compound  symmetry  case  method  remark  result
monoclinic gallium sesquioxide  -  complex formed by a substitutional carbon impurity at the oxygen site and a substitutional titanium impurity at the gallium site, in its lowest form at each charge  DD-r²SCAN  not checked against measurements  relaxation volume (charge -1, Fermi level at the valence band top) 9.6 Å³; relaxation volume (charge -1, Fermi level at the conduction band bottom) 2.4 Å³; slope of the formation energy with tensile biaxial strain in the (001) plane (charge -1, Fermi level at the valence band top) -171 meV/%; slope of the formation energy with tensile strain under uniaxial stress along [100] (charge -1, Fermi level at the valence band top) -49 meV/%
L12 scandium trialuminide  -  substitutional indium impurity at the scandium site  RPBE  not checked against measurements  relaxation volume 10.5 Å³; slope of the formation energy with tensile biaxial strain in the (001) plane -85 meV/%; slope of the formation energy with tensile strain under uniaxial stress along [100] -35 meV/%
monoclinic hafnium(IV) oxide  P2_1/c, monoclinic  complex formed by a substitutional magnesium impurity at the hafnium site and an oxygen vacancy, in its lowest form at each charge  hybrid DFT (HSE06)  not checked against measurements  relaxation volume (charge -2, Fermi level at the valence band top) 0.1 Å³; relaxation volume (charge -2, Fermi level at the conduction band bottom) 0.0 Å³; slope of the formation energy with tensile biaxial strain in the (001) plane (charge -2, Fermi level at the valence band top) -67 meV/%; slope of the formation energy with tensile strain under uniaxial stress along [100] (charge -2, Fermi level at the valence band top) -83 meV/%
c-diindium trioxide  -  substitutional arsenic impurity at the indium site, in its lowest form at each charge  DD-r²SCAN  not checked against measurements  relaxation volume (charge +2, Fermi level at the valence band top) -9.1 Å³; relaxation volume (charge +2, Fermi level at the conduction band bottom) 2.3 Å³; slope of the formation energy with tensile biaxial strain in the (001) plane (charge +2, Fermi level at the valence band top) 105 meV/%; slope of the formation energy with tensile strain under uniaxial stress along [110] (charge +2, Fermi level at the valence band top, minimum over orientations) 5 meV/%; slope of the formation energy with tensile strain under uniaxial stress along [110] (charge +2, Fermi level at the valence band top, maximum over orientations) 67 meV/%